Calculated properties

am-InGaZnO4, O atom (bonded to 1 In and 2 Ga; 3.31 Å from the defect) at an O vacancy (charge 0; the missing O was bonded to 2 Ga and 1 Zn; nearest metals Ga at 2.3 Å, Zn at 2.7 Å, Ga at 3.1 Å, Ga at 3.2 Å and Zn at 3.5 Å)
functional: r2SCAN
remark: such values missed their lab check; a learned potential made the glass; includes a lasting rearrangement of the glass
C_Q (e²qQ/h) of ¹⁷O: 5.13 MHz
quadrupole asymmetry parameter η: 0.17